{"formula": "3C-SiC", "sg": "F-43m", "case": "Rh on Si's site, net spin 1 μB at charge 0 and 2 μB at charge -1", "xc": "DD-r2SCAN", "remark": "such values missed their lab check", "photoluminescence linewidth at 0 K for recombination of a valence-band hole with the defect in charge state -1 [eV]": 0.35}
{"formula": "bare Cu(100)", "case": "intact adsorbed aniline, coverage 0.99 per nm²", "xc": "r2SCAN on r2SCAN+rVV10 geometries", "Φ_(surface+adsorbate) [eV]": 3.21}
{"formula": "glassy GeSe", "case": "one He atom, at the minimum-energy site of one simulation cell, centre 2.96 Å from the closest atom of the guest-free glass, closest contact He···Se = 3.08 Å", "xc": "rev-vdW-DF2 on r2SCAN+rVV10 geometries", "remark": "not checked against measurements; a learned potential made the glass", "incorporation energy relative to the isolated gas species (negative if bound) [eV]": 0.07}
{"formula": "RuSi", "sg": "Pm-3m", "case": "indium diffusion via vacancies, substituting for Si, as a complex with a vacant Si site", "xc": "optB86b-vdW on r2SCAN geometries", "remark": "not checked against measurements", "Eb(solute–vacancy), with Eb > 0 for attraction [eV]": 0.16}
{"formula": "bare W(110)", "case": "ordered monolayer of the thiol C18H38S (R-SH → RS* + ½ H2, R = octadecyl), 3.54 molecules per nm², 1 per cell", "xc": "optB88-vdW on rev-vdW-DF2 geometries", "remark": "not checked against measurements", "SAM formation energy per molecule vs the unfunctionalized surface and gas-phase precursor (negative if exothermic) [eV]": -4.36}
{"formula": "(2×1)-reconstructed Si(100) surface with each dimer atom capped by a single I", "case": "etch step (*Si)2(*SiI)SiI + HCl(g) → (*Si)2SiICl + *SiHI (HCl breaking the Si-Si dimer bond), in-plane cell area of 1.18 nm²", "xc": "transition-state theory on r2SCAN+rVV10", "remark": "this method missed its lab check on barriers; includes the strain of a crowded layer", "log10 of the rate of passage through the TS in s⁻¹ per free site from the gas-phase reactant at 1 Torr and 25 °C": -37.9, "log10 of the rate of passage through the TS in s⁻¹ per free site from the gas-phase reactant at 1 Torr and 250 °C": -20.5, "log10 of the rate of passage through the TS in s⁻¹ per free site from the gas-phase reactant at 1 Torr and 600 °C": -11.2, "log10 k (k in s⁻¹, reaction from the adsorbed state, 25 °C)": -32.3, "log10 k (k in s⁻¹, reaction from the adsorbed state, 250 °C)": -13.7}
{"formula": "alpha-Al2O3", "sg": "R-3c", "case": "C_{O}-Y_{Al} complex, charge 0, spin 1, about C1 symmetry, nucleus: Y with 5 O at 2.06 to 2.33 Å and 1 C at 2.35 Å, part of the defect, 2.35 Å from the atom with the most spin", "xc": "r2SCAN on HSE06 geometries", "Voronoi atomic spin population ρ [electrons]": 0.069}
{"formula": "WC", "sg": "P-6m2", "case": "randomly placed Ti atoms on W sites, 6% of W sites, equivalent to 2.9 per 100 total lattice sites, no thermal vibrations, isotropic average", "xc": "LDA + Kubo-Greenwood on PBEsol geometries", "remark": "the extrapolation to zero broadening is over 20% unsure", "residual (zero-temperature) resistivity [μΩ cm]": 32.5, "ρ_res/c (c = defect concentration) [μΩ cm per % of sites]": 11}
{"formula": "TiSi", "sg": "Pnma", "case": "Sc_{Si}, chemical-potential range limited by precipitation of the pure elements or by vacancies forming spontaneously, without other compounds as competing phases", "xc": "optB86b-vdW on r2SCAN geometries", "remark": "not checked against measurements", "dissolution energy of Sc from bulk Sc (Ti-rich) [eV]": 1.76, "dissolution energy of Sc from bulk Sc (Si-rich) [eV]": 3.31}
{"formula": "o-Hf0.5Zr0.5O2 (Pca2₁, polar) with 1.56% of O sites vacant and uncompensated", "case": "film orientation (111), 0% biaxial strain, single quasi-random Hf16Zr16O63 supercell, lowest unconstrained path located for switching 32 formula units", "xc": "r2SCAN+rVV10", "remark": "not checked against measurements; a path that begins at a vacancy wasn't tried", "polarization switching barrier [meV per formula unit]": 58.9}
{"formula": "monoclinic HfO2", "sg": "P21/c", "case": "Ca on Hf's site next to S on O's site, charge -1, spin 1/2, on the O site with 3 Hf at a mean 2.08 Å, about C1 symmetry, nucleus: O with 3 Hf at 2.08 to 2.15 Å, 2.57 Å from the atom with the most spin", "xc": "DD-PBE0 on HSE06 geometries", "remark": "this charge is never the stable one; the sign means little, as η is near 1", "¹⁷O quadrupole coupling constant [MHz]": -1.36}
{"formula": "bare Mo(110)", "case": "band of the twist of CH2 bonded to C and three Mo (mixed with the antisymmetric deformation of CH3 bonded to C; rock of CH3 bonded to C; one mode per cell) at the reacting site after the step ZnEt2 → ZnEt* + Et*, 1.1 nm² cell", "xc": "rev-vdW-DF2", "remark": "not checked against measurements; the product may have lower forms", "out-of-plane IR intensity per cell [km/mol]": 0.0}